Simulation summary

According to r²SCAN+D3(BJ)-ATM+SOC, a 2D form of Hf2 Nb1 S8 Sn1 (space group No. 10) (number of layers: 2) has a DOS near E_F (about ±0.2 eV) of 0.265 states/eV per atom. According to HSE06 hybrid DFT, the (11-20) surface of V3CrAl2C2 (space group P3m1) (7.2 Å film) has a DOS near E_F (about ±0.2 eV) of 0.272 states/eV per atom. At the HSE06 hybrid DFT level, Ir2MnTe6 (space group C2/m) shows a DOS near E_F (about ±0.2 eV) of 0.339 states/eV per atom, a spin polarization near E_F of 17.43 % and a largest local magnetic moment (spin contribution) of 4.160 μB. At the DFT (PBEsol) level, Al3 Co2 (space group No. 166) shows a DOS near E_F (about ±0.2 eV) of 0.702 states/eV per atom, a spin polarization near E_F of -13.92 %, a Hill-averaged shear modulus G_H of 66.80 GPa, an E_VRH of 172.5 GPa, a second-order elastic constant C11 of 222.1 GPa and a second-order elastic constant C12 of 96.36 GPa. According to BLYP, an Ag1 Mg6 Pt5(001) slab (space group No. 10) (thickness t = 13.7 Å) has a DOS near E_F (about ±0.2 eV) of 0.285 states/eV per atom. At the DFT-LDA level, a 2D form of Nb1 Se1 Ti1 (space group No. 129) (number of layers: 2) shows a DOS near E_F (about ±0.2 eV) of 0.604 states/eV per atom. At the DFT-LDA level, a 2D form of Ga1 I1 Y1 (space group No. 164) (number of layers: 2) shows a DOS near E_F (about ±0.2 eV) of 0.250 states/eV per atom. According to r2SCAN meta-GGA, a (001) surface slab of Cr1 Ir2 (approximately 8 Å in thickness, {0001}-oriented with respect to the parent hexagonal axes) has a DOS near E_F (about ±0.2 eV) of 1.087 states/eV per atom. At the HSE06 hybrid DFT level, an Au1 Nb8(110) slab (space group No. 139) (thickness t = 20.5 Å) shows a DOS near E_F (about ±0.2 eV) of 0.810 states/eV per atom. At the r²SCAN+rVV10 level, the (10-10) surface of Mg3NiIn3Ge2 (space group P-62m) (6.3 Å film) shows a DOS near E_F (about ±0.2 eV) of 0.447 states/eV per atom. According to DFT-LDA, a Sn1 V2(100) slab (space group No. 139) (thickness t = 4.8 Å) has a DOS near E_F (about ±0.2 eV) of 1.210 states/eV per atom. According to DFT (PBEsol), the (100) surface of CuAsSe (space group Pnma) (5.8 Å film) has a DOS near E_F (about ±0.2 eV) of 0.089 states/eV per atom. At the HSE06 hybrid DFT level, a MnP-type palladium monogermanide(110) slab (space group No. 62) (thickness t = 6.1 Å) shows a DOS near E_F (about ±0.2 eV) of 0.363 states/eV per atom. At the DFT (PBEsol) level, a N2 P1 Sn1 Zr4(11-20) slab (space group No. 187) (thickness t = 8.3 Å) shows a DOS near E_F (about ±0.2 eV) of 0.504 states/eV per atom. At the HISS level, Pr1 Ru1 Si2 (space group No. 11) shows a DOS near E_F (about ±0.2 eV) of 0.279 states/eV per atom, a spin polarization near E_F of -4.05 % and a largest local magnetic moment (spin contribution) of 1.992 μB. According to SOGGA, a (001) surface slab of Mo1 V1 (~12 Å slab cut parallel to {100} of the cubic parent structure, with Cr occupying the outermost Mo sites) (remark: doubtful) has a DOS near E_F (about ±0.2 eV) of 0.974 states/eV per atom, a spin polarization near E_F of 19.98 % and a largest local magnetic moment (spin contribution) of 2.092 μB. According to HSE06 hybrid DFT, an ordered InTe0.4Se0.2S0.4(11-20) slab (space group No. 166) (thickness t = 8.3 Å) has a DOS near E_F (about ±0.2 eV) of 0.307 states/eV per atom. At the HSE06 hybrid DFT level, an Ir1 Nb8(100) slab (space group No. 139) (thickness t = 9.7 Å) shows a DOS near E_F (about ±0.2 eV) of 0.712 states/eV per atom. At the optB86b-vdW level, La2 Ni2 Sn1 (space group No. 127) shows a DOS near E_F (about ±0.2 eV) of 0.744 states/eV per atom. According to r2SCAN meta-GGA, a Ga1 Pt4 Sn1(101) slab (space group No. 123) (thickness t = 3.4 Å) has a DOS near E_F (about ±0.2 eV) of 0.336 states/eV per atom. At the DFT-LDA level, a (11-20) surface slab of Cu1 La2 Ni1 O6 (thickness ≈ 11 Å, S substituted for the outermost O) shows a DOS near E_F (about ±0.2 eV) of 0.372 states/eV per atom. At the HSEsol level, the (110) surface of Ir3Ni (space group Pmmm) (6.5 Å film) shows a DOS near E_F (about ±0.2 eV) of 0.918 states/eV per atom. According to r²SCAN+SOC, the (110) surface of MnFe2Ge (space group Fm-3m) (4.0 Å film) has a DOS near E_F (about ±0.2 eV) of 0.605 states/eV per atom, a largest local magnetic moment (spin contribution) of 3.981 μB and a largest orbital moment magnitude on any atom of 0.046 μB. At the WC level, a Ga2 Hf1 Ti2(100) slab (space group No. 127) (thickness t = 7.2 Å) shows a DOS near E_F (about ±0.2 eV) of 1.271 states/eV per atom.